{"formula": "intermetallic U₂RuGa₈", "sg": "#123", "case": "+2.4% uniaxial strain along [001]", "xc": "HSE06", "remark": "not the ground state; doubtful", "strain energy [meV/atom]": 4.932, "tension-positive uniaxial stress [GPa]": 3.498}
{"formula": "Ba3SrTaNbO9", "sg": "P3m1", "case": "+1% biaxial strain in the (0001) plane", "xc": "PBEsol", "atomic volume [A^3/atom]": 15.6}
{"formula": "AuBi", "sg": "P4/mmm", "xc": "PBEsol+SOC", "density of states N(E) averaged over approximately E_F ± 0.2 eV [states/eV per atom]": 0.356, "mean Fermi speed [10⁵ m/s]": 10.69}
{"formula": "intermetallic Ir₃Cd₇", "sg": "#229", "case": "-0.5% biaxial strain in the (111) plane", "xc": "r2SCAN", "atomic volume [A^3/atom]": 21.0}
{"formula": "D03-ordered triiron aluminide", "case": "+1% biaxial strain in the (111) plane", "xc": "EAM (force field)", "strain energy [meV/atom]": 2.279, "mean in-plane stress (negative in compression) [GPa]": 2.858}
{"formula": "silver lead arsenide AgPb₂As₃", "sg": "#9", "case": "on the lattice of AgGe2As3", "xc": "WC", "density of states N(E) averaged over approximately E_F ± 0.4 eV [states/eV per atom]": 0.443}
{"formula": "Pb₂W₂S₅Se₃", "sg": "#156", "case": "at 1.5 GPa", "xc": "r²SCAN+rVV10", "atomic volume [A^3/atom]": 21.5}
{"formula": "AuSi₄P₂", "sg": "#12", "xc": "r2SCAN", "average Si-site bond length (first coordination sphere) [angstrom]": 2.468}
{"formula": "Sc2CuGeO5", "sg": "P3m1", "xc": "rev-vdW-DF2", "reflectance at 589 nm [%]": 16.83, "RI at 589 nm": 2.365, "imaginary refractive index (589 nm)": 0.229, "RI at 193 nm": 2.287, "imaginary refractive index (193 nm)": 1.688}
{"formula": "C₃BrN", "sg": "#11", "xc": "rev-vdW-DF2", "direction-averaged hole mass m_h (harmonic mean) [m₀]": 1.420}
{"formula": "bismuth aluminum oxide BiAlO₃", "sg": "#161", "case": "on the lattice of BiFeO3", "xc": "vdW-DF-C09", "calculated bandgap energy [eV]": 2.83}
{"formula": "intermetallic W₄Ru₅Al", "sg": "#123", "xc": "PET-OMat-S (machine-learned potential)", "bulk modulus B_0 [GPa]": 273}
{"formula": "intermetallic MnAu₆Ag₂", "sg": "#12", "case": "+1.2% biaxial strain in the (100) plane", "xc": "PBEsol", "atomic volume [A^3/atom]": 16.8}
{"formula": "AgAuCl4", "sg": "C2/m", "xc": "r²SCAN+D3(BJ)", "remark": "doubtful", "CBM effective mass [m₀]": 2.07}
{"formula": "MoWSSe₂Te", "sg": "#156", "case": "+2% biaxial strain in the (0001) plane", "xc": "r²SCAN+D3(BJ)", "lattice strain Δd/d_0 of the (0001) planes [%]": -0.948}
{"formula": "C₁₀H₄Bi₂S₂", "sg": "#14", "case": "+1% biaxial strain in the (001) plane", "xc": "HSE06+D3(BJ)", "strain energy [meV/atom]": 0.653, "mean in-plane stress (negative in compression) [GPa]": 0.699}
{"formula": "BeAg2HfS4", "sg": "I-42m", "xc": "HSE06", "remark": "doubtful: it includes the strain energy of another functional's geometry", "enthalpy of formation [eV per atom]": -0.87}
{"formula": "intermetallic Sc₂AlCo₃", "sg": "#166", "case": "on the lattice of Sc2FeCo3", "xc": "r2SCAN", "⟨d_NN⟩ [angstrom]": 2.563, "average Al-site bond length (6 nearest neighbors) [angstrom]": 2.421}
{"formula": "cadmium tin zinc telluride CdSnZn₂Te₄", "sg": "#40", "xc": "MN15", "calculated bandgap energy [eV]": 1.94}
{"formula": "BaCaMg4Sb4", "sg": "Cmmm", "case": "on the lattice of BaCaMg4Bi4", "xc": "PBEsol", "calculated min. direct gap [eV]": 0.335}
{"formula": "palladium cobalt nickel boride PdCoNi₂B₄", "sg": "#6", "xc": "PBEsol", "density [g cm⁻³]": 8.057, "⟨d_NN⟩ [angstrom]": 1.954, "lattice constant a [angstrom]": 3.971, "unit-cell parameter b [angstrom]": 3.001, "lattice constant c [angstrom]": 5.639, "lattice angle β of the conventional cell [°]": 91.09}
{"formula": "intermetallic Sc₃RuIr₂Al₃", "sg": "#189", "case": "-2.4% uniaxial strain along [0001]", "xc": "LAK", "density of states N(E) averaged over approximately E_F ± 0.2 eV [states/eV per atom]": 0.732}
{"formula": "intermetallic Y₃Co₃In", "sg": "#63", "xc": "HSE06", "remark": "doubtful: it relaxed to a cell whose proportions differ from the given one's by over 8%", "enthalpy of formation [eV per atom]": -0.28}
{"formula": "intermetallic Hf₃TiCu₆", "sg": "#38", "xc": "PBEsol", "density of states N(E) averaged over approximately E_F ± 0.2 eV [states/eV per atom]": 0.815, "spin polarization around the Fermi energy [%]": 2.67, "maximum site-projected spin moment [μB]": 0.323}